[DFT (r2SCAN)] Ga3B2Sb5 (space group No. 119), at the lattice parameters of Al3B2Sb5: average nearest-neighbor distance = 2.503 Å, avg. NN distance at the Ga site (4 neighbors) = 2.613 Å
[DFT (PBEsol)] Ru2Co4Ag (space group No. 160), at the lattice parameters of Ru2Co4Cu: average nearest-neighbor distance = 2.427 Å, avg. NN distance at the Ag site (12 neighbors) = 2.637 Å
[DFT (r2SCAN)] Sn2BiSbS5 (space group No. 36), at the lattice parameters of Sn2BiSbSe5: average nearest-neighbor distance = 2.642 Å, average S-site bond length (first coordination sphere) = 3.063 Å
[DFT (PBEsol)] Co2CuAl (space group P4/mmm), on the lattice of Ru2CuAl: average nearest-neighbor distance = 2.550 Å, avg. NN distance at the Co site (8 neighbors) = 2.550 Å
[DFT (r2SCAN)] Hf2Rh2GaAl (space group P-6m2), on the lattice of Ti2Rh2GaAl: average nearest-neighbor distance = 2.556 Å, avg. NN distance at the Hf site (14 neighbors) = 2.819 Å
[hybrid DFT (HSE06)] LaScAg2Cd2As4 (space group No. 156), at the lattice parameters of LaScAg2Cd2P4: average nearest-neighbor distance = 2.674 Å, avg. NN distance at the As site (7 neighbors) = 2.754 Å
[DFT (r2SCAN)] Al4SnSb2Se (space group No. 121), at the lattice parameters of Ga4SnSb2Se: average nearest-neighbor distance = 2.598 Å, avg. NN distance at the Al site (4 neighbors) = 2.627 Å
[DFT (r2SCAN)] Mo3C2 (space group No. 127), at the lattice parameters of Mo3B2: average nearest-neighbor distance = 2.230 Å, average C-site bond length (first coordination sphere) = 2.226 Å
[DFT (PBEsol)] UPd2Si2 (space group I4/mmm), +3.6% biaxial strain in the (001) plane, other dimensions held: average nearest-neighbor distance = 2.569 Å, shortest Si nearest-neighbour distance = 2.352 Å, d_max from Si to its first coordination shell = 2.492 Å
[DFT (r2SCAN)] In3Al2P2N2As (space group No. 6), uniaxial [001] strain of +3%, laterally clamped: average nearest-neighbor distance = 2.215 Å, shortest Al nearest-neighbour distance = 1.906 Å, d_max from Al to its first coordination shell = 2.497 Å
[DFT (PBEsol)] Mn3STe2 (space group No. 156), at the lattice parameters of Zn3STe2: average nearest-neighbor distance = 2.482 Å, avg. NN distance at the Mn site (4 neighbors) = 2.550 Å
[DFT (r2SCAN)] PbSnCdSe3 (space group No. 44), at the lattice parameters of PbSnZnSe3: average nearest-neighbor distance = 2.841 Å, avg. NN distance at the Cd site (6 neighbors) = 2.861 Å
[DFT (PBEsol)] FeAg2ZnO4 (space group No. 10), up-up-down magnetic order: average nearest-neighbor distance = 1.946 Å
[DFT (r2SCAN)] AuCuHgSnTe4 (space group No. 82), at the lattice parameters of AgCuHgSnTe4: average nearest-neighbor distance = 2.667 Å, avg. NN distance at the Au site (4 neighbors) = 2.743 Å
[hybrid DFT (HSE06)] half-Heusler TiPtGe, +3.6% [001]/[110] shear strain: average nearest-neighbor distance = 2.543 Å, shortest Pt nearest-neighbour distance = 2.542 Å, d_max from Pt to its first coordination shell = 2.594 Å
[DFT (r2SCAN)] Pd2Ni3In2 (space group No. 12), +1.5% [100]/[010] shear strain: average nearest-neighbor distance = 2.658 Å, shortest In nearest-neighbour distance = 2.670 Å, d_max from In to its first coordination shell = 2.886 Å